Calculated properties

| compound | space group | theory | result |
|---|---|---|---|
| Pb2ZrSnO6 | Pmm2 | r²SCAN | calculated smallest direct gap 3.088 eV |
| MgCd2S2Se | P3m1 | MS2 | atomic volume 25.5 Å³/atom |